First-principles data

We ran r²SCAN on BiNiSe (P213, no. 198) and found that its electrons per atom (filled shells, Bi 6s) is 1.9, its band centre from the Fermi level (filled shells, Bi 6s) is -11.09 eV, its electrons per atom (filled shells, Bi 6p) is 2.9, its band centre from the Fermi level (filled shells, Bi 6p) is -3.49 eV, its electrons per atom (filled shells, Ni 3d) is 8.9 and its band centre from the Fermi level (filled shells, Ni 3d) is -1.95 eV.
When LiCu2BP2O8(OH)2 (C2/c, no. 15) is calculated with r²SCAN+U, the electrons per atom (filled shells, P 3p) is 1.1, the band centre from the valence band top (filled shells, P 3p) is -5.47 eV, the electrons per atom (filled shells, O 2p) is 5.1 and the band centre from the valence band top (filled shells, O 2p) is -3.37 eV.
We ran r²SCAN on Sc2Rh3In (P4/mmm) and found that its electrons per atom (filled shells, In 5p) is 2.1 and its band centre from the Fermi level (filled shells, In 5p) is -3.85 eV.
We ran r²SCAN on ScZnInSn (Pmmm) and found that its electrons per atom (filled shells, In 5p) is 2.4, its band centre from the Fermi level (filled shells, In 5p) is -3.66 eV, its electrons per atom (filled shells, Sn 5s) is 1.4, its band centre from the Fermi level (filled shells, Sn 5s) is -7.74 eV, its electrons per atom (filled shells, Sn 5p) is 3.0 and its band centre from the Fermi level (filled shells, Sn 5p) is -3.44 eV.
When Mg2Pt2Al (C2/c, no. 15) is calculated with r²SCAN, the electrons per atom (filled shells, Pt 5d) is 9.3, the band centre from the Fermi level (filled shells, Pt 5d) is -3.74 eV, the electrons per atom (filled shells, Al 3p) is 2.6 and the band centre from the Fermi level (filled shells, Al 3p) is -3.71 eV.
We ran r²SCAN+rVV10 on Nb3Br8 (P-3m1) and found that its electrons per atom (filled shells, Nb 4d) is 4.0, its band centre from the valence band top (filled shells, Nb 4d) is -3.01 eV, its electrons per atom (filled shells, Br 4p) is 5.2 and its band centre from the valence band top (filled shells, Br 4p) is -4.23 eV.
We ran r²SCAN on Pd7AlP2Te2 (I4/mmm) and found that its electrons per atom (filled shells, Pd 4d) is 9.2, its band centre from the Fermi level (filled shells, Pd 4d) is -3.52 eV, its electrons per atom (filled shells, Al 3p) is 2.0, its band centre from the Fermi level (filled shells, Al 3p) is -3.91 eV, its electrons per atom (filled shells, P 3p) is 3.4 and its band centre from the Fermi level (filled shells, P 3p) is -4.10 eV.
When Hf4FeNiP2 (Pm) is calculated with r²SCAN, the electrons per atom (filled shells, P 3p) is 3.8 and the band centre from the Fermi level (filled shells, P 3p) is -4.64 eV.
We ran r²SCAN+rVV10 on Cs2TlBi (P21/m) and found that its electrons per atom (filled shells, Cs 5p) is 5.9, its band centre from the valence band top (filled shells, Cs 5p) is -9.82 eV, its electrons per atom (filled shells, Tl 6s) is 1.7, its band centre from the valence band top (filled shells, Tl 6s) is -5.88 eV, its electrons per atom (filled shells, Tl 6p) is 1.8 and its electrons per atom (filled shells, Bi 6s) is 1.7.
We ran r²SCAN+rVV10 on C12H11N3O3 (P-1) and found that its electrons per atom (filled shells, N 2p) is 2.9 and its band centre from the valence band top (filled shells, N 2p) is -5.26 eV.
When C24H46Cl2P2Pt (P-1, no. 2) is calculated with r²SCAN+rVV10, the electrons per atom (filled shells, Cl 3p) is 5.5 and the band centre from the valence band top (filled shells, Cl 3p) is -2.22 eV.
We ran r²SCAN on Ti5Nb5Sn6 (Amm2, no. 38) and found that its electrons per atom (filled shells, Sn 5p) is 3.0 and its band centre from the Fermi level (filled shells, Sn 5p) is -3.17 eV.
When Ti2Ni2Ir2ZnAl (P-4m2, no. 115) is calculated with r²SCAN, the electrons per atom (filled shells, Zn 3d) is 9.9, the band centre from the Fermi level (filled shells, Zn 3d) is -7.49 eV, the electrons per atom (filled shells, Al 3p) is 2.5 and the band centre from the Fermi level (filled shells, Al 3p) is -4.11 eV.
When Ba2AsTe4 (P21/m) is calculated with r²SCAN+rVV10, the electrons per atom (filled shells, Ba 5p) is 6.0, the band centre from the Fermi level (filled shells, Ba 5p) is -13.34 eV, the electrons per atom (filled shells, As 4s) is 1.8, the band centre from the Fermi level (filled shells, As 4s) is -11.31 eV, the electrons per atom (filled shells, As 4p) is 3.2 and the band centre from the Fermi level (filled shells, As 4p) is -4.23 eV.
When SrMgGe2 (Pnma, no. 62) is calculated with r²SCAN, the electrons per atom (filled shells, Ge 4s) is 1.6, the band centre from the Fermi level (filled shells, Ge 4s) is -9.08 eV, the electrons per atom (filled shells, Ge 4p) is 3.6 and the band centre from the Fermi level (filled shells, Ge 4p) is -3.13 eV.
When BaCr5S8 (C2/m, no. 12) is calculated with r²SCAN, the electrons per atom (filled shells, Ba 5p) is 6.0, the band centre from the Fermi level (filled shells, Ba 5p) is -14.52 eV, the electrons per atom (filled shells, Cr 3d) is 4.7, the band centre from the Fermi level (filled shells, Cr 3d) is -3.22 eV, the electrons per atom (filled shells, S 3p) is 4.8 and the band centre from the Fermi level (filled shells, S 3p) is -4.24 eV.
When KCoZnH6 (P312) is calculated with r²SCAN, the electrons per atom (filled shells, K 3p) is 6.0, the band centre from the valence band top (filled shells, K 3p) is -13.46 eV, the electrons per atom (filled shells, Co 3d) is 8.0, the band centre from the valence band top (filled shells, Co 3d) is -0.90 eV, the electrons per atom (filled shells, Zn 3d) is 10 and the band centre from the valence band top (filled shells, Zn 3d) is -6.08 eV.
We ran r²SCAN on Mg2Zr2CuAgAu2 (P-4m2, no. 115) and found that its electrons per atom (filled shells, Au 5d) is 9.6 and its band centre from the Fermi level (filled shells, Au 5d) is -5.26 eV.
We ran r²SCAN+rVV10 on AgTeSeCl (P21/c, no. 14) and found that its electrons per atom (filled shells, Se 4p) is 4.3, its band centre from the valence band top (filled shells, Se 4p) is -3.05 eV, its electrons per atom (filled shells, Cl 3p) is 5.6 and its band centre from the valence band top (filled shells, Cl 3p) is -2.80 eV.
When orthorhombic FeAlO3 is calculated with r²SCAN+U, the electrons per atom (filled shells, Fe 3d) is 5.7, the band centre from the valence band top (filled shells, Fe 3d) is -5.56 eV, the electrons per atom (filled shells, Al 3p) is 0.7, the band centre from the valence band top (filled shells, Al 3p) is -4.42 eV, the electrons per atom (filled shells, O 2p) is 5.2 and the band centre from the valence band top (filled shells, O 2p) is -3.14 eV.
When PtInF7 (P21/c) is calculated with r²SCAN, the electrons per atom (filled shells, Pt 5d) is 7.3, the band centre from the valence band top (filled shells, Pt 5d) is -3.15 eV, the electrons per atom (filled shells, In 5s) is 0.4, the band centre from the valence band top (filled shells, In 5s) is -6.38 eV, the electrons per atom (filled shells, In 5p) is 0.5 and the band centre from the valence band top (filled shells, In 5p) is -4.74 eV.
When ordered LaIn1.5Ga0.5 (Fmmm, no. 69) is calculated with r²SCAN, the electrons per atom (filled shells, La 5d) is 2.0, the band centre from the Fermi level (filled shells, La 5d) is -1.56 eV, the electrons per atom (filled shells, La 4f) is 0.1, the band centre from the Fermi level (filled shells, La 4f) is -1.26 eV, the electrons per atom (filled shells, In 5s) is 1.0 and the band centre from the Fermi level (filled shells, In 5s) is -6.10 eV.
We ran r²SCAN on Y3Pt2Zn9 (Immm) and found that its electrons per atom (filled shells, Y 4d) is 2.7, its band centre from the Fermi level (filled shells, Y 4d) is -2.33 eV, its electrons per atom (filled shells, Pt 5d) is 9.2, its band centre from the Fermi level (filled shells, Pt 5d) is -3.41 eV, its electrons per atom (filled shells, Zn 3d) is 10 and its band centre from the Fermi level (filled shells, Zn 3d) is -7.49 eV.
When Aurivillius-phase SrBi2Ta2O9 (Cmc21, no. 36) is calculated with r²SCAN, the electrons per atom (filled shells, Bi 6s) is 1.8, the band centre from the valence band top (filled shells, Bi 6s) is -7.83 eV, the electrons per atom (filled shells, Bi 6p) is 1.3, the band centre from the valence band top (filled shells, Bi 6p) is -3.10 eV, the electrons per atom (filled shells, Ta 5d) is 2.3 and the band centre from the valence band top (filled shells, Ta 5d) is -3.73 eV.